Calculated properties

Crystal & Space group & Case & Theory & Result & observed \\
\hline
GeSb8Te & Cm & - & r2SCAN+D4 & calculated density 6.45 g/cm3; E$_{hull}$ (compound itself excluded from the hull) 35 meV atom⁻¹; total DOS at the Fermi energy 0.04 per eV per atom & - \\
GaNi$_{12}$Te$_{20}$Cl$_3$ & P$\bar{3}$m1 & - & r2SCAN+rVV10 & area-normalized exfoliation energy 8.0 meV/Å^2 & - \\
fluorite-type MgH$_2$ & - & - & r²SCAN & calculated density 1.65 g/cm3; E$_{hull}$ (compound itself excluded from the hull) 112 meV atom⁻¹; cohesive energy 2.28 eV per atom; total DOS at the Fermi energy 0.06 per eV per atom & MgH2 (P42/mnm): cohesive energy 658.3 kJ/mol (enthalpy of atomisation at 298 K); MgH2 (rutile, P42/mnm): density 1.419 g/cm³ (X-ray) \\
Os$_2$Si & P$\bar{3}$m1 & - & r2SCAN+rVV10 & calculated density 16.95 g/cm3; cohesive energy 7.38 eV per atom; total DOS at the Fermi energy 0.468 per eV per atom & - \\
CdMgSe$_2$ & P$\bar{4}$m2 & - & r2SCAN+rVV10 & net magnetization 0.00 μ_B/atom & - \\
PbCs$_3$Cl$_7$ & P4/mbm & - & r2SCAN+rVV10 & atomic volume 34.0 Å³ per atom & - \\
Mo$_2$HgTe$_4$ & P$\bar{3}$m1 & - & r2SCAN+rVV10 & atomic volume 26.5 Å³ per atom & - \\
Zr$_2$U$_3$C$_5$ & C2/m & non-spin-polarized & r²SCAN & formation energy -0.54 eV per atom & - \\